Within PBEsol, the (010) surface of monoclinic PtSeTe [No. 12] (8.0 Å thick film) is found to have an electronic density of states near the Fermi level (within about 0.2 eV) of 0.626 states/eV per atom.
Within HSE06, the (110) surface of cubic yttrium hexaboride [No. 221] (11.5 Å thick film) is found to have an electronic density of states near the Fermi level (within about 0.2 eV) of 0.126 states/eV per atom.
Co substituting for Nb in A15 Nb3Al [Pm-3n] (1 in 24) was studied in r2SCAN+rVV10, where its electronic density of states near the Fermi level (within about 0.4 eV) equals 1.073 states/eV per atom.
Sr substituting for Rb (site 2 of 2) in CsRb4I5 [R-3m] (1 in 12) was studied in r2SCAN (remark: doubtful), where its energy of substitution equals 1.4 eV.
hexagonal ScAgGe [No. 187] was studied in PET-OMAD-S (machine-learned potential), where its Voigt–Reuss–Hill shear modulus equals 49.11 GPa, its isotropic Young's modulus in the Voigt–Reuss–Hill (VRH) scheme equals 125.7 GPa, its stiffness matrix element C11 equals 181.3 GPa, its stiffness matrix element C12 equals 89.10 GPa, its stiffness matrix element C13 equals 57.83 GPa and its stiffness matrix element C33 equals 116.0 GPa.
The (100) surface of tetragonal SrPdZnGe<sub>2</sub> [No. 119] (6.4 Å thick film) was studied in r2SCAN, where its ⟨d<sub>NN</sub>⟩ equals 2.631 Å, its film thickness measured between the outermost atomic centers equals 4.729 Å and its minimum interatomic distance equals 2.455 Å.
A neutral P-on-In antisite defect (P<sub>In</sub>) (site 1 of 4) in rhombohedral InGaP<sub>2</sub> [No. 160] (periodic cell with 48 atoms) was studied in PBEsol (remark: doubtful), where its net spin magnetic moment per cell equals 0.125 μ_B and its maximum local spin moment equals 0.038 μ_B.
trigonal Au<sub>6</sub>GeBi<sub>2</sub> [No. 147] was studied in PBEsol, where its lattice constant a equals 5.834 Å and its lattice parameter c equals 6.162 Å.
rhombohedral Ti<sub>4</sub>Co<sub>3</sub>Pd [No. 166] was studied in PBEsol, where its electronic density of states near the Fermi level (within about 0.4 eV) equals 1.239 states/eV per atom, its spin polarization ratio near the Fermi energy equals 2.08 % and its maximum local spin moment equals 0.566 μ_B.
The (11-20) surface of trigonal KNaTeBr<sub>6</sub> [No. 149] (3.7 Å thick film) was studied in r2SCAN+rVV10, where its surface energy σ equals 0.3 J/m^2.
The (100) surface of CaNbO3 [Pnma] (8.5 Å film) was studied in PBEsol, where its calculated band gap equals 0.0 eV.
The (10-10) surface of HfZr2Co3 [P-3m1] (3.8 Å film) was studied in SevenNet-l3i5 (machine-learned potential), where its surface energy σ equals 1.6 J/m^2.
Within SevenNet-l3i5 (machine-learned potential), a Re atom occupying a Ru lattice site (Re<sub>Ru</sub>) in FeSi-type ruthenium monosilicide [No. 198] (1/16 substitution) is found to have an energy of substitution of 0.6 eV.
tetragonal MgZrZn<sub>2</sub> [No. 123] was studied in r2SCAN, where its lattice constant a equals 3.135 Å, its lattice parameter c equals 7.197 Å, its calculated density equals 5.782 g/cm^3, its ⟨d<sub>NN</sub>⟩ equals 2.830 Å and its minimum interatomic distance equals 2.805 Å.
A S atom occupying a Se lattice site (S<sub>Se</sub>) (next to 2 Nb and 1 Rh) in monoclinic RhNbSe<sub>2</sub>Te<sub>2</sub> [No. 6] (1/8 substitution) was studied in LDA (remark: doubtful: it includes the strain energy of another functional's geometry), where its energy of substitution equals -0.6 eV.
Within PBEsol, the (110) surface of Fr2TlAlF6 [Fm-3m] (6.4 Å film) is found to have an ionization potential of 6.8 eV.
Within PBEsol, neutral interstitial O (O<sub>i</sub>) in rhombohedral La<sub>6</sub>ZrO<sub>12</sub> [No. 148] (periodic cell with 38 atoms) is found to have an electronic density of states near the Fermi level (within about 0.4 eV) of 0.899 states/eV per atom.
A neutral Rh vacancy (V<sub>Rh</sub>) in rhombohedral Sr<sub>3</sub>Rh<sub>2</sub>Cu [No. 167] (periodic cell with 24 atoms) was studied in r2SCAN, where its electronic density of states near the Fermi level (within about 0.4 eV) equals 0.529 states/eV per atom.
Within AM05, a neutral Rh vacancy (V<sub>Rh</sub>) in cubic RuRhAl<sub>2</sub> [No. 225] (vs. pure elements, 32 atoms/cell) (remark: doubtful: it includes the strain energy of another functional's geometry) is found to have a defect formation energy of 3.2 eV.
rhombohedral Pt<sub>2</sub>NiGe<sub>4</sub> [No. 166] was studied in PBEsol, where its ΔE<sub>f</sub> equals -0.4 eV/atom.
Ta2V2Si4As3P [I4mm] was studied in GAM, where its electronic density of states near the Fermi level (within about 0.4 eV) equals 0.279 states/eV per atom and its mixing enthalpy with respect to P4mm TaVSi<sub>2</sub>As<sub>2</sub> and P4mm TaVSi<sub>2</sub>P<sub>2</sub> equals 31.19 meV atom⁻¹.
A neutral Y vacancy (V<sub>Y</sub>) (site 3 of 3) in triclinic Y<sub>5</sub>SiSe<sub>5</sub> [No. 2] (vs. pure elements, 33 atoms/cell) was studied in r2SCAN, where its defect formation energy equals 4.1 eV.
Within HSE06, K2PtCl6-type rubidium hexachlorozirconate is found to have a calculated maximum bandgap in the neighbourhood of the Fermi energy of 4.881 eV and a calculated highest occupied to lowest unoccupied eigenvalue gap of 4.881 eV.
Fr2WOCl5 [I4mm] was studied in HISS, where its calculated band gap equals 0.0 eV.
Within r2SCAN+D3(BJ)-ATM, the (010) surface of Ca2ScOsO6 [P21/c] (5.6 Å film) (remark: not the ground state) is found to have an electron affinity of 3.5 eV.
Within CHGNet 0.3.0 (machine-learned potential), Tl2CrF6 [P-3m1] is found to have a volume per atom of 16 Å³/atom.
A Sn atom occupying a Si lattice site (Sn<sub>Si</sub>) in hexagonal Y<sub>5</sub>Si<sub>3</sub> [No. 193] (1/12 substitution) was studied in PET-OMat-S (machine-learned potential), where its energy of substitution equals 0.0 eV.
The (001) surface of monoclinic PbAl<sub>2</sub>TiO<sub>6</sub> [No. 15] (8.3 Å thick film) was studied in HSEsol+SOC, where its calculated direct band gap equals 3.542 eV.
Within PBEsol, the (110) surface of epsilon-Ti2N [P42/mnm] (13.9 Å film) is found to have an electronic density of states near the Fermi level (within about 0.2 eV) of 0.734 states/eV per atom.
Within PET-OMat-S (machine-learned potential), the (010) surface of orthorhombic Ga<sub>3</sub>Al<sub>2</sub>P<sub>4</sub>Sb [No. 44] (7.9 Å thick film) is found to have a surface energy σ of 0.7 J/m^2.
monoclinic NiPt<sub>7</sub>Al<sub>4</sub> [No. 6] was studied in EAM (force field) (remark: doubtful: it relaxed to a cell whose proportions differ from the given one's by over 8%), where its Voigt–Reuss–Hill shear modulus equals 59.85 GPa, its isotropic Young's modulus in the Voigt–Reuss–Hill (VRH) scheme equals 164.4 GPa, its frequency of the highest optical mode at Γ in the computed cell equals 303.3 1/cm, its mixing enthalpy with respect to Pnma Pt<sub>2</sub>Al and Pnma Ni<sub>2</sub>Al equals -26.06 meV atom⁻¹, its Voigt-Reuss-Hill Poisson ratio ν<sub>VRH</sub> equals 0.373 and its longitudinal acoustic velocity (polycrystalline average) equals 4.530 km s⁻¹.
The (010) surface of monoclinic PbCd<sub>2</sub>Se<sub>3</sub> [No. 15] (6.2 Å thick film) was studied in HSE06, where its electron affinity equals 3.8 eV.